{"formula": "tetragonal (P42/nmc) ZrO2 with Y on 6.25% of the cation sites and Nb on 6.25% of the cation sites", "case": "stress-free, one quasi-random Zr28Y2Nb2O64 cell", "xc": "HSE06 on r2SCAN+rVV10 geometries", "remark": "the same calculation in r2SCAN+rVV10 missed its lab check", "ΔE relative to the polar Pca2_1 phase [meV per formula unit]": 14.4}
{"formula": "isolated Ru⁰–Pb⁰ atom pair", "case": "lowest-energy electronic solution found, vs. two non-interacting atoms", "xc": "scalar-relativistic PBE0", "remark": "not checked against measurements", "interaction energy at a separation of 0.9 Å [eV]": 472.3, "interaction energy at a separation of 1 Å [eV]": 299.9}